DFT results

rhombohedral Y2PtTe (11-20) (space group R-3m), 8.2 Å film by DFT-PBEsol -> surface energy 1.01 J/m2